Computed values

Zr2MnPd9 [P4/mmm, #123] was studied in r2SCAN meta-GGA, where its worst-axis ρ0λ equals 40.1 ×10⁻¹⁶ Ω m² and its current spin polarization equals 8 %.

Within r2SCAN+U, MgCr2O2(PO4)2 [Fddd, #70] is found to have a worst-axis ρ0λ of 107 ×10⁻¹⁶ Ω m² and a current spin polarization of 100 %.

YNbFe2 [P4/mmm, #123] was studied in r2SCAN meta-GGA, where its worst-axis ρ0λ equals 28.8 ×10⁻¹⁶ Ω m².

Within r2SCAN meta-GGA, Y3Ga2Al7 [Cmmm, #65] is found to have a worst-axis ρ0λ of 33.0 ×10⁻¹⁶ Ω m².

Ti5Zn2Sn [I4/mmm, #139] was studied in r2SCAN meta-GGA, where its worst-axis ρ0λ equals 25.6 ×10⁻¹⁶ Ω m² and its current spin polarization equals -24 %.

Within r2SCAN meta-GGA, Pt3SnSb5 [P2/m, #10] is found to have a worst-axis ρ0λ of 58.2 ×10⁻¹⁶ Ω m².

MgZrRuRh [P4mm, #99] was studied in r2SCAN meta-GGA, where its worst-axis ρ0λ equals 13.9 ×10⁻¹⁶ Ω m².

Sr3Zn2In3 [Cmcm, #63] was studied in r2SCAN meta-GGA, where its worst-axis ρ0λ equals 36.5 ×10⁻¹⁶ Ω m².

La3Sn2 [P4/mbm, #127] was studied in r2SCAN meta-GGA, where its worst-axis ρ0λ equals 82.4 ×10⁻¹⁶ Ω m² and its current spin polarization equals 31 %.

Within r2SCAN meta-GGA, Y2NiIn8 [P4/mmm] is found to have a worst-axis ρ0λ of 27.1 ×10⁻¹⁶ Ω m².

Within r2SCAN meta-GGA, Ca2Mg5Zn2Al [P4/mbm, #127] is found to have a worst-axis ρ0λ of 17.0 ×10⁻¹⁶ Ω m².

Within r2SCAN meta-GGA, YRh3H6 [R32, #155] is found to have a worst-axis ρ0λ of 12.1 ×10⁻¹⁶ Ω m².